Computed values

Rb2AgSbCl6 (Fm-3m), +1.2% biaxial strain in the (111) plane; LDA; directionally averaged hole effective mass (harmonic mean): 0.319 m0; strain energy per atom: 0.738 meV/atom; mean in-plane normal stress in the tension-positive convention: 0.391 GPa
CsRbO (F-43m), -1.5% biaxial strain in the (001) plane, other dimensions held; GGA-PBEsol (remark: doubtful); directionally averaged hole effective mass (harmonic mean): 2.180 m0
BaSrTe2O6 (Pm); GGA-PBE (remark: doubtful); directionally averaged hole effective mass (harmonic mean): 0.633 m0
InAlN2 (Cm), +1.6% biaxial strain in the (001) plane; revTPSS; directionally averaged hole effective mass (harmonic mean): 0.428 m0
Sn₂Pb₄Sb₂O₁₃ (Imm2); GGA-PBE; directionally averaged hole effective mass (harmonic mean): 3.190 m0
LuCaBaAsO₆ (P4/nmm); GGA-PBE (remark: doubtful); directionally averaged hole effective mass (harmonic mean): 1.305 m0
MgSiO3 (R32), -1.2% uniaxial strain along [1-100]; GGA-PBE (remark: doubtful); directionally averaged hole effective mass (harmonic mean): 2.551 m0
Al3As2Sb (P3m1), +1% biaxial strain in the (0001) plane, other dimensions held; GGA-PBEsol; directionally averaged hole effective mass (harmonic mean): 0.262 m0; strain energy per atom: 2.305 meV/atom; mean in-plane normal stress in the tension-positive convention: 1.500 GPa